Crystal & Space group & Case & Theory & Remark & Result \\
\hline
Ta8Ru & I4/mmm & (100) surface, 9.7 Å film & DFT-HSE06 & - & density of states N(E) averaged over approximately E_F ± 0.2 eV 0.604 states/eV per atom \\
IrRhAl4 & - & (010) film, about 7 Å thick (on the ordered crystal's own axes) & DFT-r2SCAN & - & density of states N(E) averaged over approximately E_F ± 0.2 eV 0.364 states/eV per atom \\
RhIn2 & P-62m & (10-10) surface, 19.2 Å film & N12 & - & density of states N(E) averaged over approximately E_F ± 0.2 eV 0.452 states/eV per atom \\
AgCu2Zn3 & P4/mmm & (110) surface, 6.0 Å film & r²SCAN+SOC & doubtful & density of states N(E) averaged over approximately E_F ± 0.2 eV 0.312 states/eV per atom \\
HfSTe & P3m1 & free-standing 2D crystal, 2 layers & TM & - & density of states N(E) averaged over approximately E_F ± 0.2 eV 0.196 states/eV per atom \\
Pd2AuZn & Fm-3m & (110) surface, 11.0 Å film & DFT-HSE06 & - & density of states N(E) averaged over approximately E_F ± 0.2 eV 0.177 states/eV per atom \\
CoCu2Al4 & - & (100)-oriented film, about 12 Å thick (on the ordered crystal's own axes), with Sn for the outermost Al & SCAN+rVV10 & - & density of states N(E) averaged over approximately E_F ± 0.2 eV 0.471 states/eV per atom \\
AgBrCl & P2_1/m & - & OFR2 & - & density of states N(E) averaged over approximately E_F ± 0.2 eV 0.755 states/eV per atom \\
LaCu2SnSb & P4/nmm & (110) surface, 6.6 Å film & DFT-r2SCAN & - & density of states N(E) averaged over approximately E_F ± 0.2 eV 0.342 states/eV per atom \\
TaAlSi & P3_212 & - & DFT-HSE06 & - & density of states N(E) averaged over approximately E_F ± 0.2 eV 0.314 states/eV per atom \\
PuOCl & P4/nmm & (100) surface, 9.8 Å film & DFT-PBEsol & doubtful & density of states N(E) averaged over approximately E_F ± 0.2 eV 2.001 states/eV per atom; spin polarization around the Fermi energy 100 % \\
CoCu3Sn6 & P21/c & (001) surface, 18.2 Å film & r²SCAN+rVV10 & - & density of states N(E) averaged over approximately E_F ± 0.2 eV 0.440 states/eV per atom \\
Hf2CuSi4 & Cmcm & (001) surface, 3.6 Å film & DFT (LDA) & - & density of states N(E) averaged over approximately E_F ± 0.2 eV 0.567 states/eV per atom \\
BaIr2 & P4_332 & (001) surface, 6.7 Å film & TASK & - & density of states N(E) averaged over approximately E_F ± 0.2 eV 0.484 states/eV per atom \\
Gd2AgZn & P4/mmm & (110) surface, 10.1 Å film & DFT-HSE06 & - & density of states N(E) averaged over approximately E_F ± 0.2 eV 0.690 states/eV per atom; spin polarization around the Fermi energy 24.86 %; maximum local spin moment 7.380 μ_B \\
BaAg2Al & - & (11-20)-oriented film, about 11 Å thick (on the ordered crystal's own axes), with Au for the outermost Ag & DFT-HSE06 & - & density of states N(E) averaged over approximately E_F ± 0.2 eV 0.603 states/eV per atom \\
YSc2Ni3 & P4/mmm & - & HSE12s & - & density of states N(E) averaged over approximately E_F ± 0.2 eV 0.551 states/eV per atom \\
Zr4CuSe4S4 & F-43m & (001) surface, 5.2 Å film & r²SCAN+SOC & - & density of states N(E) averaged over approximately E_F ± 0.2 eV 0.465 states/eV per atom \\
MnNiN2 & I-42d & - & DFT-PBEsol & - & density of states N(E) averaged over approximately E_F ± 0.2 eV 0.705 states/eV per atom \\
HfNbCSn & - & (10-10)-oriented film, about 8 Å thick, with Ge for the outermost Sn & HISS & - & density of states N(E) averaged over approximately E_F ± 0.2 eV 0.453 states/eV per atom \\
Ba3Au2Ge4 & - & (001) film, about 9 Å thick (on the ordered crystal's own axes), with La for the outermost Ba & HSE03 & - & density of states N(E) averaged over approximately E_F ± 0.2 eV 0.645 states/eV per atom \\
Cu2PS4 & I-42m & - & r²SCAN+D3(BJ) & - & density of states N(E) averaged over approximately E_F ± 0.2 eV 0.889 states/eV per atom \\
V3CoNi2Si3 & P3m1 & (11-20) surface, 5.6 Å film & DFT-HSE06 & - & density of states N(E) averaged over approximately E_F ± 0.2 eV 0.441 states/eV per atom \\
Ta3Pt4 & - & (110)-oriented film, about 7 Å thick, with Ti for the outermost Ta & EV93 & - & density of states N(E) averaged over approximately E_F ± 0.2 eV 0.576 states/eV per atom \\
GdScGe & I4/mmm & - & HSE12s & - & density of states N(E) averaged over approximately E_F ± 0.2 eV 0.300 states/eV per atom; spin polarization around the Fermi energy 57.60 %; maximum local spin moment 7.415 μ_B \\
Hf2ZrCoCu2Al3 & Amm2 & (010) surface, 11.1 Å film & DFT-HSE06 & - & density of states N(E) averaged over approximately E_F ± 0.2 eV 0.472 states/eV per atom \\
Sr2LaTe3 & P-3m1 & (11-20) surface, 9.2 Å film & vdW-DF & - & density of states N(E) averaged over approximately E_F ± 0.2 eV 0.394 states/eV per atom \\
Ta3Au2 & I4/mmm & (001) surface, 7.6 Å film & DFT-HSE06 & - & density of states N(E) averaged over approximately E_F ± 0.2 eV 0.850 states/eV per atom \\
Ba5Ag & P4/mmm & (101) surface, 8.1 Å film & DFT-PBEsol & - & density of states N(E) averaged over approximately E_F ± 0.2 eV 1.567 states/eV per atom \\
Pd2P & Fm-3m & (111) surface, 19.6 Å film & AM05 & - & density of states N(E) averaged over approximately E_F ± 0.2 eV 0.645 states/eV per atom \\
YAu2Al2 & I4/mmm & (100) surface, 8.2 Å film & TM & doubtful & density of states N(E) averaged over approximately E_F ± 0.2 eV 0.574 states/eV per atom \\
Co3Ni8 & C2/m & (100) surface, 11.3 Å film & DFT-HSE06 & - & density of states N(E) averaged over approximately E_F ± 0.2 eV 0.270 states/eV per atom; spin polarization around the Fermi energy -16.64 %; maximum local spin moment 2.234 μ_B \\